DFT results

[r2SCAN] Zn7IrO4(O2)6 (P1): shear elastic modulus = 63 GPa, Young's modulus = 167 GPa